First-principles data

| Crystal | System | Method | Remark | Result |
|---|---|---|---|---|
| α-Al2O3(1-102) bearing 4.1 terminal OH and 4.1 bridging OH per nm² (hydroxylated) | reaction O-H* + TiCl4 → O-TiCl3* + HCl (first ligand exchange), simulation cell of area 1.22 nm² | r2SCAN+rVV10 | not checked against measurements | adsorption energy before reaction (negative if bound) -1.69 eV |
| ferroelectric orthorhombic (Pca2_1) HfO2 with 3.12% uncompensated oxygen vacancies (per O site) | pseudomorphic to the polar phase's (001) plane biaxially strained by -2%, adopting its own minimum-energy orientation, Hf32O62 cell | r²SCAN | not checked against measurements | energy relative to the polar Pca21 film -19.8 meV per formula unit |